First-principles data

[TiOCl$_{4}$]2- in aqueous media (square pyramidal, singlet) was studied in B3LYP-D4/C-PCM with no outer waters, where its internuclear distance of the Ti–Cl bond equals 2.414 Å and its Ti–oxo bond length equals 1.639 Å.

[TiCl(OH)$_{3}$(H$_{2}$O)$_{2}$](aq) (distorted octahedral, singlet) was studied in B3LYP-D4/C-PCM with no outer waters, where its internuclear distance of the Ti–Cl bond equals 2.447 Å, its minimum Ti–OH bond distance equals 1.827 Å, its maximum Ti–O bond length to a hydroxide ligand equals 1.840 Å, its shortest Ti–OH2 bond length equals 2.251 Å and its greatest titanium–oxygen bond length to an aqua ligand equals 2.283 Å.